r2SCAN meta-GGA run on GaAlAsBi (space group Pmc21) (remark: without LO-TO splitting) finished: top zone-centre optical mode = 346 cm^-1
AM05 run on Zr2AuZn (space group P4/mmm) finished: heat of formation = -0.38 eV per atom
DFT (PBEsol) run on InAlPAs (space group #25), (001)-plane biaxial strain: +1% finished: atomic volume = 24.2 Å^3/atom
DFT (PBEsol) run on IrGe (space group #166) finished: ρ0λ averaged over transport directions = 9.830 10⁻¹⁶ Ω m², ab-plane ρ × λ = 7.794 10⁻¹⁶ Ω m², ρλ along the c-axis = 20.58 10⁻¹⁶ Ω m², Hill-averaged Poisson ratio = 0.430, polycrystalline P-wave velocity = 4.124 km/s, transverse sound velocity vt of the polycrystalline aggregate = 1.443 km/s